PBEsol predicts that CaLa2Ag6 (space group P6/mmm) has a C33 of 44.77 GPa, a C44 of 20.04 GPa, a Poisson's ratio from the Hill-averaged bulk and shear moduli of 0.364, a v_L (polycrystal) of 3.174 km s⁻¹, a transverse elastic wave velocity in the polycrystal of 1.466 km s⁻¹ and an elastic-constant Debye temperature T_D of 172.6 K.
SOGGA gives YHfPt2 (space group P4/mmm) a C33 of 202.5 GPa, a C44 of 37.61 GPa, a Poisson's ratio from the Hill-averaged bulk and shear moduli of 0.375, a v_L (polycrystal) of 3.737 km s⁻¹, a transverse elastic wave velocity in the polycrystal of 1.673 km s⁻¹ and an elastic-constant Debye temperature T_D of 210.0 K.
BEEF-vdW predicts that CuMgP (space group P4/nmm) has a C33 of 154.3 GPa, a C44 of 56.50 GPa, a Poisson's ratio from the Hill-averaged bulk and shear moduli of 0.284, a v_L (polycrystal) of 5.902 km s⁻¹, a transverse elastic wave velocity in the polycrystal of 3.239 km s⁻¹ and an elastic-constant Debye temperature T_D of 432.4 K.
HSE06 predicts that CdIr2Sc4 (space group R-3m) has a C33 of 166.7 GPa, a C44 of 46.67 GPa, a Poisson's ratio from the Hill-averaged bulk and shear moduli of 0.366, a v_L (polycrystal) of 4.452 km s⁻¹, a transverse elastic wave velocity in the polycrystal of 2.049 km s⁻¹ and an elastic-constant Debye temperature T_D of 254.1 K.
r2SCAN predicts that IrLiO6Pb2 (space group R3) has a C33 of 67.37 GPa, a C44 of 32.36 GPa, a Poisson's ratio from the Hill-averaged bulk and shear moduli of 0.281, a v_L (polycrystal) of 3.531 km s⁻¹, a transverse elastic wave velocity in the polycrystal of 1.947 km s⁻¹ and an elastic-constant Debye temperature T_D of 277.8 K.
PBEsol predicts that Au2InSc3 (space group P4/mmm) has a C33 of 111.9 GPa, a C44 of 55.82 GPa, a Poisson's ratio from the Hill-averaged bulk and shear moduli of 0.339, a v_L (polycrystal) of 4.021 km s⁻¹, a transverse elastic wave velocity in the polycrystal of 1.986 km s⁻¹ and an elastic-constant Debye temperature T_D of 245.2 K.
r2SCAN gives AuInNb (space group P6_3/mmc) (at the lattice parameters of NbAuAl) a C33 of 350.9 GPa, a C44 of 89.69 GPa, a Poisson's ratio from the Hill-averaged bulk and shear moduli of 0.342, a v_L (polycrystal) of 5.310 km s⁻¹, a transverse elastic wave velocity in the polycrystal of 2.599 km s⁻¹ and an elastic-constant Debye temperature T_D of 340.0 K.
HISS predicts that Al3Ir3Si (space group R-3m) has a C33 of 376.6 GPa, a C44 of 87.17 GPa, a Poisson's ratio from the Hill-averaged bulk and shear moduli of 0.316, a v_L (polycrystal) of 5.627 km s⁻¹, a transverse elastic wave velocity in the polycrystal of 2.922 km s⁻¹ and an elastic-constant Debye temperature T_D of 400.4 K.
r2SCAN gives Mg3S2Se (space group R3m) a C33 of 89.19 GPa, a C44 of 17.60 GPa, a Poisson's ratio from the Hill-averaged bulk and shear moduli of 0.343, a v_L (polycrystal) of 5.725 km s⁻¹, a transverse elastic wave velocity in the polycrystal of 2.800 km s⁻¹ and an elastic-constant Debye temperature T_D of 325.4 K.
PBEsol predicts that Al2InNi4Y (space group R-3m) has a C33 of 98.78 GPa, a C44 of 37.50 GPa, a Poisson's ratio from the Hill-averaged bulk and shear moduli of 0.299, a v_L (polycrystal) of 4.788 km s⁻¹, a transverse elastic wave velocity in the polycrystal of 2.566 km s⁻¹ and an elastic-constant Debye temperature T_D of 343.8 K.
PBEsol predicts that SnNi3 (space group I4/mmm) has a C33 of 249.2 GPa, a C44 of 88.02 GPa, a Poisson's ratio from the Hill-averaged bulk and shear moduli of 0.334, a v_L (polycrystal) of 5.375 km s⁻¹, a transverse elastic wave velocity in the polycrystal of 2.685 km s⁻¹ and an elastic-constant Debye temperature T_D of 386.9 K.
rVV10 predicts that MgNi5Sn (space group P4/mmm) has a C33 of 189.0 GPa, a C44 of 62.76 GPa and a Poisson's ratio from the Hill-averaged bulk and shear moduli of 0.350.